Computed values

Crystal, Case, Functional, Remark, Isotropic hyperfine coupling constant of ¹⁷⁷Hf [MHz], Dipolar ¹⁷⁷Hf hyperfine coupling constant T (A∥ = a_iso + 2T) [MHz]
monoclinic hafnium dioxide, "C_O–C_O, charge -1, spin 1/2, on the O site with 4 Hf at a mean 2.20 Å and the O site with 3 Hf at a mean 2.08 Å, about C1 symmetry, nucleus: Hf with 6 O at 2.02 to 2.51 Å and 1 C at 2.23 Å, 2.23 Å from the atom with the most spin", HSE06, "hardly checked against measurements for such a metal; the orbital term is left out, and may be large; the isotropic part lacks core polarization", -26.9, 2.77